[DD-PBE0] oxygen vacancy in low-density amorphous InGaZnO₄ (5.24 g/cm³), E_F at CBM, ½O₂ as reference state, 168-atom structure no. 7 (remark: a learned potential made the glass; not checked against measurements): formation energy of the most favorable site in the +2 charge state = 3.49 eV, formation energy of the most favorable site in the 0 charge state = 2.26 eV
[HSE06 on r2SCAN geometries] a-InGaZnO (In:Ga:Zn = 4:1:1), O atom (bonded to 4 In at 2.17 to 2.31 Å), quenched structure 2, no defects (remark: such values missed their lab check; a learned potential made the glass): NQCC C_Q for ¹⁷O = -2.04 MHz
[r2SCAN+rVV10//rev-vdW-DF2] reaction Ru(C6H6)(tmm)* → Ru(C6H6)* + tmm* on Ru(0001), tmm: trimethylenemethane (remark: this method puts whole depositions too far uphill): reaction energy E_rxn, non-interacting separate adsorbates = -2.92 eV
[RPBE on r2SCAN+rVV10 geometries] short-circuited SrRuO₃/PbTiO₃/SrRuO₃ (001) capacitor with a tetragonal P4mm film and SrO-terminated electrodes, 17 cation planes thick, ending in TiO2, cubic perovskite SrRuO3 strained to fit the film, abrupt single-domain model, with Zr in place of all the outermost cations at its top interface, at the bottom electrode (remark: the same calculation in r2SCAN+rVV10 missed its lab check; sensitive to spin; a band edge is near the Fermi level in r2SCAN+rVV10, so carriers may spill into the film; carriers spilled into the film in r2SCAN+rVV10, so barriers and fields reflect a pinned band edge, not the interface; includes any change in the interface's bonding): Φ_n(P away from electrode) − Φ_n(P toward electrode) = 1.80 eV
[transition-state theory on r2SCAN+rVV10] α-cristobalite SiO2(101) with 4.9 single silanols per nm², etch step (*O)Si(OH)3 + H3PO4(g) → *OH + Si(OH)3(OPO(OH)2)(g) (H3PO4 breaking the last Si-O back bond; once the site has reacted with 2 H2O), 1.63 nm² cell (remark: this method missed its lab check on barriers): common logarithm of the rate in s⁻¹ per empty site for crossing the barrier from the gas at 1 Torr and 250 °C = -6.1, common logarithm of the rate in s⁻¹ per empty site for crossing the barrier from the gas at 1 Torr and 600 °C = -4.0, log₁₀ of the surface reaction rate constant k (s⁻¹) from the adsorbed state at 25 °C = -19.2, log₁₀ of the surface reaction rate constant k (s⁻¹) from the adsorbed state at 250 °C = -5.8, log₁₀ of the surface reaction rate constant k (s⁻¹) from the adsorbed state at 600 °C = 1.4
[one-shot HSE06 on r2SCAN+rVV10 orbitals and geometries] free-standing HfO₂ slab (parent phase: monoclinic P21/c, orientation: (1̄11), cation layers: 6), bare, doped with 1 Si for Hf per 44 Å² cell, dopants in the second cation layer (remark: not checked against measurements): silicon doping energy ΔE for film + SiO2 (α-cristobalite) → doped film + HfO₂ (monoclinic) = 2.261 eV per Si
[ωB97M-V/SMD//B3LYP-D4] cleavage of the Ge–Sn bond by HF in water for the Ge(OH)₃-SnH₃ cluster model of GeSn, 1 M etchant, 3 more waters treated explicitly, associative channel (remark: this method missed its lab check): electronic complexation energy (reactant complex minus separated reactants) = -37.8 kJ/mol, electronic energy of the first transition state (Ge-F bond formation) relative to the separated reactants = -8.8 kJ/mol, electronic energy of intermediate 1 (adduct) referenced to the infinitely separated reactants = -17.8 kJ/mol, ΔE_el(separated reactants → IM2, bond broken and new group on the central atom) = 64.1 kJ/mol, ΔE_el of the H-transfer transition state TS3 vs. separated reactants = 86.2 kJ/mol, E_el(product complex) − E_el(separated reactants) = -21.0 kJ/mol
[PBEsol on HSE06 geometries] structural model 2 of SiO₂ on (111)-oriented Si, model's 5 Si atoms bonded to three O and one Si in the Si in a stack (remark: atoms' shifts narrowly missed their lab check; one small model of the interface; the frozen core made Si's shifts 12% too large in test molecules): average initial-state Si 2p core-level shift relative to the mean binding energy inside the silicon = 1.15 eV, lowest value of the initial-state Si 2p core-level shift (CLS) with the mean line inside the Si taken as zero = 0.98 eV, maximum initial-state Si 2p core-level shift relative to the mean line inside the Si = 1.29 eV
[r2SCAN+rVV10] rutile-type TiO₂ with 1 substitutional Ba on the Ti sublattice and 1 vacancy on the O sublattice per 16-formula-unit cell, energetically most favorable arrangement found, stress-free (P1), referred to the ideal rutile cell with a ≤ b (remark: not checked against measurements; the rutile cell is partly reconstructed; the rutile cell can't hold a distortion that may lower it; undoped rutile TiO2 comes out much too soft; includes local shifts around the defects): mean polar displacement Δ_Ti along a = 0.159 Å, average polar displacement of Ti along b = 0.039 Å, avg. Ti polar shift ∥ c = 0.034 Å
[harmonic transition-state theory on r2SCAN+rVV10//rev-vdW-DF2] the reaction MoO2Br2* → MoO2Br* + Br* on Mo(110) precovered with 7.1 CH3 per nm², 1.12 nm² cell (remark: the same calculation in rev-vdW-DF2 missed its lab check on clean surfaces' barriers; only an estimate, as no saddle converged; may be too fast, as any rise to the separated fragments isn't counted): log₁₀ of the forward rate constant k_f (s⁻¹) at 200 °C = 5.3, log₁₀ of the forward rate constant k_f (s⁻¹) at 300 °C = 6.5, log₁₀ of the forward rate constant k_f (s⁻¹) at 400 °C = 7.4, log10(reaction probability per collision from the gas) at 300 °C, site blocking by the layer ignored = 0.0
[r2SCAN on r2SCAN+rVV10 geometries] freestanding (011)-oriented ZrO₂ thin film 10 cation layers thick, cut from the ferroelectric orthorhombic Pca2_1 phase, bulk polarization along c, pristine surfaces, named by the polarization of the unrelaxed slab (remark: not checked against measurements; the film left that phase as it relaxed, and what it became depends on the search): slab energy in excess of the bulk crystal divided by the total area of both surfaces = 1.339 J m⁻², E − E(bulk monoclinic P21/c) = 366.3 meV per cation, ΔE_vac (P+ surface minus P− surface) = 0.00 eV
[rev-vdW-DF2//r2SCAN+rVV10] Si(100) 2×1 with both atoms of every dimer bearing one H, etch step (*Si)2SiF2 + F2(g) → (*Si)SiF3 + *SiF (F2 breaking the Si-Si back bond; once the site has reacted with 1 HF), A = 1.18 nm² per surface cell (remark: not checked against measurements): reaction energy relative to the separated reactants = -7.43 eV